Calculated properties

According to TPSS, trigonal GeS6WZr in P3m1, no. 156 has a D(E) averaged from about 0.2 eV below to about 0.2 eV above E_F of 0.219 states/eV per atom.